Simulation summary

1. Ga3O3(PO4) [R3m, #160], Ga vacancy diffusion, ion charge: 3, path: the easiest: HSE06 on a learned potential's paths migration energy ΔE_m 0.74 eV
2. Zr3Zn3C [Fd-3m, #227], Zn vacancy diffusion, path: the easiest: r2SCAN on a learned potential's paths migration energy ΔE_m 0.85 eV
3. β-Ga2O3, Al_i migration, q=+3: HSE06 (remark: this method missed its lab check) E_mig for diffusion along [0 0 1] 0.82 eV
4. ZnS [F-43m], P migration by the interstitial mechanism, zinc-blende, charge -1: HSE06 3D migration barrier 0.81 eV
5. polar orthorhombic HfO2 [Pca2_1, #29], N_i migration, q=-3: r²SCAN (remark: r2SCAN's barrier changed by -0.35 eV from the smaller supercell to the larger, so it may not be converged in the cell's size) migration barrier height along [0 0 1] 1.28 eV, activation barrier for migration along the (0 1 0) plane (upper bound) 1.44 eV, upper bound on the 3D migration barrier 2.15 eV
6. SiC [P63mc], Ge migration by the vacancy mechanism, 4H, on Si's site, paired with a vacancy of Si, charge -2, unpaired electrons: 2: HSE06 ΔE_m for migration in the (0 0 1) plane 3.05 eV, highest solute-jump saddle-point energy E_sp 2.88 eV
7. zincblende ZnTe [F-43m, #216], Au_i migration, q=+1: r²SCAN (remark: The lowest form's or the saddle's largest moves, in the smaller cell and then in HSE06, add up to over 0.8 Å, so HSE06's value is less sure) 3D migration barrier 0.28 eV
8. rhombohedral YOF, B_i migration, q=+3: RPA+ on HSE06's orbitals (remark: In r2SCAN a form with the displaced host atom further from the guest, or the host further rearranged, lies up to 0.2 eV below the lowest compact form; In r2SCAN the search met a form with two or more host atoms on other elements' sites, 1.2 eV under the path's top; this method missed its lab check) ΔE_m for migration in the (0 0 1) plane 1.02 eV
9. SiGe [F-43m], Mg migration by the interstitial mechanism, ordered zinc-blende, charge +2: HSE06 3D migration barrier 0.94 eV
10. zincblende CdTe [F-43m, #216], B_i migration, q=+3: HSE06 3D migration barrier 1.25 eV
11. fluorite-type NiSi2 [Fm-3m, #225], vacancy-assisted diffusion of substitutional Pd on Ni sites: r²SCAN (remark: In r2SCAN the search met a form with two or more host atoms on other elements' sites, 2.0 eV under the path's top) 3D migration barrier 3.23 eV, highest solute-jump saddle-point energy E_sp 3.21 eV
12. RuB [P-6m2, #187], B vacancy diffusion, path: the easiest: r2SCAN on a learned potential's paths migration energy ΔE_m 0.81 eV
13. bulk 2H-WSe2, C_i migration, q=0: RPA+ on HSE06's orbitals (remark: The program warned of gap_may_close; this method missed its lab check) ΔE_m for migration in the (0 0 1) plane 1.75 eV
14. Zn8TeSe7 [F-43m, #216], Zn vacancy diffusion, ion charge: 2, path: the easiest: r2SCAN on a learned potential's paths migration energy ΔE_m 1.22 eV
15. Mg2NiIr5B2 [P4/mbm, #127], B vacancy diffusion, path: the easiest: r2SCAN on a learned potential's paths migration energy ΔE_m 2.43 eV
16. tetragonal SnO [P4/nmm, #129], Mo_i migration, q=+2, unpaired electrons: 2: r²SCAN (remark: The search reached its limit of time before it had tried every likely hop, so a lower path is likelier than usual) ΔE_m for migration in the (0 0 1) plane 1.60 eV
17. zincblende BN [F-43m, #216], Ar_i migration, q=0: r²SCAN 3D migration barrier 1.23 eV
18. α-quartz SiO2, Na_i migration, q=+1: r²SCAN (remark: this method missed its lab check) E_mig for diffusion along [0 0 1] 0.12 eV
19. Fe13Ge3 [Pm-3m, #221], Fe vacancy diffusion, path: the easiest: r2SCAN on a learned potential's paths migration energy ΔE_m 0.32 eV
20. alpha-AgAlO2, Ag vacancy diffusion, ion charge: 1, path: the easiest: r2SCAN on a learned potential's paths migration energy ΔE_m 0.65 eV
21. CoPtO2 [R-3m], O migration by the vacancy mechanism, path: the easiest: r2SCAN+U on a learned potential's paths migration energy ΔE_m 4.57 eV
22. zircon-type HfSiO4 [I4_1/amd, #141], vacancy-assisted diffusion of substitutional Cl on O sites, q=+3: HSE06 3D migration barrier 3.37 eV, highest solute-jump saddle-point energy E_sp 3.28 eV
23. diamond-cubic Si [Fd-3m, #227], Ca_i migration, q=+2: r²SCAN 3D migration barrier 1.60 eV
24. GeO2 [P3121], K migration by the interstitial mechanism, α-quartz, charge +1: HSE06 migration barrier height along [0 0 1] 0.24 eV
25. garnet Y3Al5O12 [Ia-3d, #230], Ni_i migration, q=0: HSE06 3D migration barrier 0.70 eV
26. Sr5Sn2As6 [Pbam, #55], Sr_i migration, ion charge: 2, path: the easiest: r2SCAN+rVV10 on a learned potential's paths migration energy ΔE_m 0.83 eV
27. hcp Ru [P6_3/mmc, #194], C_i migration: r²SCAN migration barrier height along [0 0 1] 1.45 eV, upper bound on the 3D migration barrier 1.41 eV
28. enargite Cu3AsS4, Cu_i migration, ion charge: 1, path: the easiest: r2SCAN on a learned potential's paths migration energy ΔE_m 0.08 eV
29. Si2N2O, Na migration by the interstitial mechanism, orthorhombic, charge +1: CCSD(T) embedded in RPA+ (remark: this method missed its lab check) E_mig for diffusion along [0 0 1] 0.56 eV
30. rutile TiO2 [P4_2/mnm, #136], F_i migration, q=-1: HSE06 (remark: In r2SCAN a form with the displaced host atom further from the guest, or the host further rearranged, lies up to 0.2 eV below the lowest compact form) migration barrier height along [0 0 1] 0.30 eV
31. bixbyite Sc2O3, vacancy-assisted diffusion of substitutional N on O sites, q=+1: RPA+ on r2SCAN's orbitals (remark: this method missed its lab check) 3D migration barrier 1.68 eV
32. zincblende GaSb, Br_i migration, q=-1: HSE06 (remark: In r2SCAN, at the highest saddle, a mostly filled level lies 0.26 eV above the host's conduction edge, so with that method's gap the defect may not hold this charge there; not checked against measurements) 3D migration barrier 0.83 eV